First-principles data

crystal & case & functional & remark & log10 uptake-rate ratio, Mo(110) over SiOCH, at 150 °C (lower bound) & upper end of the range of log10(rate on Mo(110) / rate on SiOCH) for uptake at 150 °C \\
\hline
Mo(110) (bare) versus SiOCH, represented by methylated amorphous SiO2 with 2.8 Si–CH3 and 1.4 OH per nm² & initial uptake of bis(ethylcyclopentadienyl)ruthenium after the inhibitor pyridine (100 Pa; a layer with a one-molecule gap in each cell wherever it stays), precursor supplied at 10 Pa & transition-state theory on rev-vdW-DF2//r²SCAN+rVV10 (no better than guessing on published processes) & this method missed its lab check on sticking probabilities; first steps on ideal surfaces, not a film's selectivity; one patch of a glass that a learned potential made; the limits are for a further step that takes 1 s or no time; the slab may have a lower form; this approach missed its lab check on selectivity; uptake on Mo(110) may be too high; uptake on SiOCH may be too high & 12.6 & 15.6 \\